Within vdW-DF2, rhombohedral HIrSSe in R3m is found to have a calculated energy band gap of 1.24 eV.
Within PBEsol, monoclinic Sr₃CaAu₄P₄ in C2/m is found to have a transverse sound velocity vt of the polycrystalline aggregate of 2.257 km s⁻¹ and a Debye temperature from elastic constants of 267.3 K.
NiAs-type BaO in P6₃/mmc (-3% (112̄0) biaxial strain) was studied in HSE06, where its lowest zone-center optical phonon frequency (negative if imaginary) equals 83.73 cm-1.
Within HSE06, orthorhombic ordered Sn₀.₅Ge₀.₂₅Si₀.₂₅ in Pmm2 (+1.5% (001) biaxial strain) is found to have a V/N of 28.3 Å^3/atom.